First-principles data

DFT-r2SCAN predicts that a B substitutional on S (B<sub>S</sub>) in sphalerite (zinc(II) sulfide) (remark: the spin is unsure; this charge state isn't settled) has a m<sub>loc</sub>(B), q = -2, PAW-sphere projection of 0.25 μB.